First-principles data

Ru(tmm)(CO)3* → Ru(CO)3* + tmm* on Ru(10-15) carrying 8.9 O per 100 Å², 1.69 nm² cell, tmm: trimethylenemethane by harmonic transition-state theory on RPBE//rev-vdW-DF2 (remark: the layer rearranges into a higher form than its reference, and a lower one may exist; an adsorbed state may be short-lived; the layer has a lower arrangement that the search missed; the search may have missed a lower arrangement of the layer; may be too fast, as any rise to the separated fragments isn't counted) => log10(k1/s⁻¹), forward step, T = 200 °C 4.1, log10(k1/s⁻¹), forward step, T = 300 °C 5.9, log10(k1/s⁻¹), forward step, T = 400 °C 7.1
the reaction CH3OH* → CH3* + OH* on Rh(111) precovered with 1.9 (MeCp) per nm², 1.57 nm² cell by harmonic transition-state theory on RPBE//rev-vdW-DF2 => log10(k1/s⁻¹), forward step, T = 200 °C -12.3, log10(k1/s⁻¹), forward step, T = 300 °C -8.1, log10(k1/s⁻¹), forward step, T = 400 °C -5.1, log₁₀(k_−1/s⁻¹), reverse step, per site with θ = 1 for each reacting adsorbate, T = 300 °C -7.1, log10 of the reactive uptake coefficient at 300 °C, excluding site blocking by the layer -24.2
the reaction HCOOH* → CHOH* + O* on Ir(111) precovered with 3.9 CO per nm², 1.03 nm² cell by harmonic transition-state theory on RPBE//rev-vdW-DF2 (remark: the reactant is unbound in this method, so this means little) => log10(k1/s⁻¹), forward step, T = 200 °C -1.0, log10(k1/s⁻¹), forward step, T = 300 °C 1.3, log10(k1/s⁻¹), forward step, T = 400 °C 2.9
reaction Mo(CH2CHCH2)Cp(CO)2* → Mo(CH2CHCH2)(CO)2* + (Cp)* on Mo(111) by harmonic transition-state theory on RPBE//rev-vdW-DF2 (remark: the barrier may be far too high, as the path may not begin at the reactant's lowest pose; only an estimate, as no saddle converged) => log10(k1/s⁻¹), forward step, T = 200 °C 0.4, log10(k1/s⁻¹), forward step, T = 300 °C 2.8, log10(k1/s⁻¹), forward step, T = 400 °C 4.5, log₁₀(k_−1/s⁻¹), reverse step, per site with θ = 1 for each reacting adsorbate, T = 300 °C -8.1, log10 of the probability of reaction per surface impingement from the gas at 300 °C 0.0
fragmentation of surface-bound SiH3SiH into SiH3 and SiH adsorbates on NiSi(010) (Ni and Si in the terminating layer, unit cell edges b < a < c) by harmonic transition-state theory on RPBE//rev-vdW-DF2 (remark: the saddle has no imaginary mode on a rigid slab; the saddle is mainly another motion than the bond's breaking) => log10(k1/s⁻¹), forward step, T = 200 °C 8.2, log10(k1/s⁻¹), forward step, T = 300 °C 9.1, log10(k1/s⁻¹), forward step, T = 400 °C 9.7
reaction Al(CH3CH(CH2)CH3)(iPr-amd)* → Al(iPr-amd)* + CH3CH(CH2)CH3* on Al-terminated NiAl(100), iPr-amd: N,N'-diisopropylacetamidinate by harmonic transition-state theory on rev-vdW-DF2 (remark: this method missed its lab check on barriers) => log10(k1/s⁻¹), forward step, T = 200 °C -1.7, log10(k1/s⁻¹), forward step, T = 300 °C 0.9, log10(k1/s⁻¹), forward step, T = 400 °C 2.7, log₁₀(k_−1/s⁻¹), reverse step, per site with θ = 1 for each reacting adsorbate, T = 300 °C -0.9
cleavage of CH3CHNCH3* into CH3CNCH3* and H* on Al/Cu-terminated η2-CuAl(001) (setting with b shortest and a longest) by harmonic transition-state theory on rev-vdW-DF2 (remark: this method missed its lab check on barriers) => log10(k1/s⁻¹), forward step, T = 200 °C 9.4, log10(k1/s⁻¹), forward step, T = 300 °C 10.1, log10(k1/s⁻¹), forward step, T = 400 °C 10.6, log₁₀(k_−1/s⁻¹), reverse step, per site with θ = 1 for each reacting adsorbate, T = 300 °C 9.3, log10 of the probability of reaction per surface impingement from the gas at 300 °C 0.0
H loss from SiH3Cl* to give SiH2Cl* and H* on the Si-terminated (112) facet of tetragonal-phase MoSi2 already carrying 8.1 Cl adatoms per nm², surface cell area 1.24 nm² by harmonic transition-state theory on r²SCAN+rVV10//rev-vdW-DF2 (remark: the same calculation in rev-vdW-DF2 missed its lab check on clean surfaces' barriers; the surface itself rearranges; the layer has a lower arrangement that the search missed; the layer rearranges into a higher form than its reference, and a lower one may exist; may include a further rebuilding of the surface) => log10(k1/s⁻¹), forward step, T = 200 °C -6.2, log10(k1/s⁻¹), forward step, T = 300 °C -3.0, log10(k1/s⁻¹), forward step, T = 400 °C -0.7